Computed values

We ran DFT (PBE) on D022 TaAl₃ and found that its resistivity times mean free path, ρλ (in the basal plane) is 59.37 10⁻¹⁶ Ω m² and its resistivity times mean free path, ρλ (along c) is 41.06 10⁻¹⁶ Ω m².
When Ti₂MoCN₂ [P3m1, #156] is calculated with DFT (PBEsol), the resistivity times mean free path, ρλ (in the basal plane) is 7.543 10⁻¹⁶ Ω m², the resistivity times mean free path, ρλ (along c) is 9.225 10⁻¹⁶ Ω m², the Poisson's ratio (Hill average) is 0.250, the longitudinal speed of sound in a polycrystal is 9.133 km/s, the transverse speed of sound in a polycrystal is 5.274 km/s and the elastic Debye temperature is 819.3 K.
We ran r2SCAN meta-GGA on Ti2CN [R3m] and found that its resistivity times mean free path, ρλ (in the basal plane) is 13.12 10⁻¹⁶ Ω m² and its resistivity times mean free path, ρλ (along c) is 12.73 10⁻¹⁶ Ω m².
When YB2 [I4/mmm] (on the lattice of YC2) is calculated with DFT (PBEsol), the resistivity times mean free path, ρλ (in the basal plane) is 13.97 10⁻¹⁶ Ω m² and the resistivity times mean free path, ρλ (along c) is 5.381 10⁻¹⁶ Ω m².